Computed values

CGaNb₂ (space group R-3m) was studied in HSE12s, where its N(E) within ~0.2 eV of EF equals 0.374 states/eV per atom, its average Fermi velocity equals 5.664 10⁵ m/s, its shear modulus (VRH average) equals 79.72 GPa, its modulus of elasticity (Hill average) equals 208.2 GPa, its elastic stiffness constant C11 equals 336.3 GPa and its elastic stiffness constant C12 equals 101.8 GPa.
Within PET-OMat-S (machine-learned potential), Ge₂NiPt (space group Pm) (-1.2% equibiaxial strain in (100)) is found to have a volume per atom of 15.2 Å^3/atom.